Simulation summary

Rh$_{4}$Co (#87) / r2SCAN (remark: without LO-TO splitting) / highest Γ-point phonon frequency 231 1/cm
Ba$_{3}$Lu$_{4}$O$_{9}$ (#146), sheared by +2.25% between the [1-100] and [0001] axes / r2SCAN / strain energy 1.130 meV per atom / τ 0.992 GPa
Ga$_{3}$AlP$_{4}$ (#115), biaxial ε$_{∥}$ = -0.75%, (001) plane / r2SCAN / strain energy 1.147 meV per atom / average of the two in-plane principal stresses (tension taken as positive) -1.148 GPa
MgCa2S3 (Immm) / PBEsol / bulk elastic modulus 66 GPa